1. InP(110) slab, initially bare, with N surface coverage of 2.7 atoms per square nanometre, 1.47 nm² cell: r2SCAN+rVV10 (remark: a rebuilt layer, which a real surface needn't reach) mean Bader charge (added N bonded to 2 In and 1 P, with at least one of those over 0.6 Å above it) -1.84 e, mean N-In bond length (added N bonded to 2 In and 1 P, with at least one of those over 0.6 Å above it) 2.205 Å, mean N-P bond length (added N bonded to 2 In and 1 P, with at least one of those over 0.6 Å above it) 1.582 Å